barium fluorosilicate (BaSiF6) [R-3m] by r2SCAN shifted to the HSE06 gap => real part of the refractive index at 589 nm with the electric field perpendicular to c 1.46, index of refraction for c-polarized light (589 nm) 1.45
AgIrLa2 [P21/m] by r2SCAN meta-GGA => absorption cross section per unit volume of a small sphere in water from 400 to 700 nm 16 μm²/μm³, absorption cross section per unit volume of a small sphere in water from 700 to 1350 nm 8.0 μm²/μm³
OPTi3 [Cmcm] by r2SCAN meta-GGA => hyperbolic bandwidth 0.00 eV, mean ε2 over 800–2500 nm (interband only, no Drude term) 39
Pd2Pt7Sr3 [R-3m] by r2SCAN meta-GGA => absorption cross section per unit volume of a small sphere in water from 400 to 700 nm 19 μm²/μm³, absorption cross section per unit volume of a small sphere in water from 700 to 1350 nm 4.3 μm²/μm³
La2Mn2Si2N [C2/m] by r2SCAN meta-GGA => electric field gradient Vzz at La 6.23 ×10²¹ V/m², electric field gradient asymmetry η at the lanthanum nucleus 0.82, magnitude of e²qQ/h at the La site 31.1 MHz, highest pure quadrupole resonance frequency of lanthanum 6.17 MHz, electric field gradient Vzz at Mn -3.41 ×10²¹ V/m², electric field gradient asymmetry η at the manganese nucleus 0.41
BiHfIrO6 [P-31c] by r2SCAN meta-GGA => ωp 1.08 eV, vF,rms 1.59 ×10⁵ m/s, figure of merit ρ0λ 71.5 ×10⁻¹⁶ Ω m², plasma frequency along the direction where it is lowest 1.03 eV, max. plasma freq. 1.17 eV, resistivity × MFP along the best axis 62.9 ×10⁻¹⁶ Ω m²
K2Mo2O5(C2O4)2·2H2O [P21/c] by r2SCAN+U+rVV10 => hole effective mass along b 12 m_0, hole effective mass at 8° from the normal to the bc plane 19 m_0
Cl12NiSc7 [R-3] by HSE06 hybrid DFT => magnitude of the largest Sc magnetic moment within atomic spheres 0.57 μB
AlInS3 [Cmc21] by r2SCAN+rVV10 => number of electrons in occupied 5s states per In atom 0.9, occupied In 5s band center relative to the valence band maximum -5.77 eV, number of electrons in occupied 5p states per In atom 1.5, number of electrons in occupied 3p states per Al atom 1.6, number of electrons in occupied 3p states per S atom 4.7, occupied S 3p band center relative to the valence band maximum -2.01 eV
B3Mo5 [I4/mcm] by r2SCAN meta-GGA => Im ε_inter at ħω = 0.5 eV 122, Im ε_inter at ħω = 0.75 eV 83, Im ε_inter at ħω = 1 eV 52, Im ε_inter at ħω = 1.25 eV 34, Im ε_inter at ħω = 1.5 eV 23, Im ε_inter at ħω = 2 eV 17
In5S12Y3 [P21/m] by r2SCAN meta-GGA => energy above hull (E_hull) 11 meV per atom, cohesive energy per atom 4.36 eV/atom, crystal density 4.51 g/cm³
Ca2IrSn2 [C2/m] by r2SCAN meta-GGA => DOS at the Fermi level (SOC included) 0.52 per eV per atom
B4CaRu [Cmmm] by r2SCAN meta-GGA => Im ε_inter at ħω = 0.5 eV 11, Im ε_inter at ħω = 0.75 eV 15, Im ε_inter at ħω = 1 eV 9.8, Im ε_inter at ħω = 1.25 eV 16, Im ε_inter at ħω = 1.5 eV 17, Im ε_inter at ħω = 2 eV 16
ErLa2Rb3Se6 [C2/m] by r2SCAN+rVV10 shifted to the HSE06 gap => long-wavelength refractive index 2.24, high-frequency dielectric constant ε∞ 5.01, real part of the complex refractive index at 589 nm 2.38, static electronic birefringence 0.113, Δn at 589 nm 0.153, Abbe number 11
C6H11Cl5OZr [P-1] by r2SCAN with spin–orbit coupling => valence-band spin splitting 0.00 meV, k-linear spin-splitting coefficient of the valence band 0.00 eV Å, spin splitting of the conduction band 0.00 meV, conduction-band spin-splitting coefficient α 0.00 eV Å
CaGa2Pt4 [P42/mnm] by r2SCAN meta-GGA => Im ε_inter at ħω = 3 eV 14, Im ε_inter at ħω = 5 eV 5.3
P5Pd5Sr4 [Cmcm] by r2SCAN meta-GGA => second-order elastic constant C11 161 GPa, second-order elastic constant C12 86.8 GPa, second-order elastic constant C13 52.6 GPa, second-order elastic constant C22 171 GPa, second-order elastic constant C23 53.6 GPa, second-order elastic constant C33 121 GPa
ScMg2Co9 [R-3m] by r2SCAN meta-GGA => net magnetization 1.18 Bohr magnetons per atom
AgO4Se [P-1] by r2SCAN meta-GGA => shear modulus 13.1 GPa, Young's modulus 33.9 GPa, Poisson ratio (ν) 0.30, crystal density 4.54 g/cm³, modulus of hydrostatic compression 22.6 GPa, A^U 6.9
InIrMg2 [I-4m2] by r2SCAN meta-GGA => mean ε2 over 800–2500 nm (interband only, no Drude term) 13
MnGe2F6 [C2/c] by r2SCAN+U => theoretical electronic band gap 4.14 eV
AsNi12Sn3 [P4/mmm] by r2SCAN meta-GGA => CIELAB lightness L* 84, a* 0.00, color parameter b* 12, CIELAB chroma C* 12
MoPdRb2S4 [Fddd] by r2SCAN+rVV10 => avg. Bader vol. (Rb) 28.2 Å3, avg. Bader vol. (Pd) 20.7 Å3, avg. Bader vol. (Mo) 14.3 Å3, avg. Bader vol. (S) 30.8 Å3
AuF4 [Fdd2] by r2SCAN meta-GGA => electron band mass 8.20 m_0
Cr2Pt3Rh3 [Pmmm] by r2SCAN meta-GGA => mean Bader charge on chromium atoms 1.12 e, mean Bader charge on rhodium atoms -0.17 e, mean Bader charge on platinum atoms -0.57 e
CoNiSc2 [P4/mmm] by r2SCAN meta-GGA => mean Bader charge on scandium atoms 1.46 e, mean Bader charge on cobalt atoms -1.39 e, mean Bader charge on nickel atoms -1.53 e
Ta2NbAu [Cmmm] by r2SCAN meta-GGA => avg. Bader vol. (Ta) 17.3 Å3, avg. Bader vol. (Nb) 16.5 Å3, avg. Bader vol. (Au) 19.8 Å3
C12H11IN2O [P-1] by r2SCAN+rVV10 => theoretical electronic band gap 3.18 eV
Ag4Cu5 [I4/mmm] by r2SCAN meta-GGA => E_form 0.05 eV/atom
SiZr3 [Pnma] by r2SCAN meta-GGA => CIELAB lightness L* 78, a* 0.00, color parameter b* 3, CIELAB chroma C* 3
CaNPRu2 [Cmcm] by r2SCAN meta-GGA => avg. Bader vol. (Ca) 11.9 Å3, avg. Bader vol. (Ru) 15.8 Å3, avg. Bader vol. (P) 15.5 Å3, avg. Bader vol. (N) 12.4 Å3
F5KNaNbO [Pna21] by r2SCAN meta-GGA => electric field gradient Vzz at O -4.57 ×10²¹ V/m², electric field gradient asymmetry η at the oxygen nucleus 0.14, magnitude of e²qQ/h at the O site 2.83 MHz, highest pure quadrupole resonance frequency of oxygen 0.845 MHz